Calculated properties

formula	symmetry	method	lowest optical phonon frequency at Γ (imaginary shown as negative) [1/cm]
AgAl	P-3m1	DFT-LDA	58.98